DFT results

According to SCAN, YInSiGeO7 (space group P1) (remark: doubtful: it includes the strain energy of another functional's geometry) has a ΔH_mix relative to YInGe2O7 (C2) and YInSi2O7 (C2) of 5.978 meV per atom.